r²SCAN+rVV10 run on polar orthorhombic ZrO2 containing Ge on 6.25% of cation sites and uncompensated V_O on 1.56% of O sites, fully relaxed at zero stress, one Zr30Ge2O63 special quasirandom structure, uniform switching path that exchanges the polar and spacer layers (remark: not checked against measurements) finished: switching barrier Eb = 32.6 meV per formula unit, end-point energy difference of the switching path (final minus initial) at fixed dopant arrangement = 18.8 meV per formula unit, half of the polarisation reversal 2P_s along the c-axis = 43.8 μC/cm2
DFT-r2SCAN run on Hf0.5Zr0.5O2 (polar orthorhombic Pca2₁) doped with Zn on 6.25% of the cation sublattice and charge-balanced by vacancies on 3.12% of O sites, unstressed, one Hf15Zr15Zn2O62 SQS, uniform polarization inversion, polar → tetragonal → reversed polar (remark: not checked against measurements) finished: switching barrier Eb = 38.2 meV per formula unit, end-point energy difference of the switching path (final minus initial) at fixed dopant arrangement = 5.0 meV per formula unit, half of the polarisation reversal 2P_s along the c-axis = 44.1 μC/cm2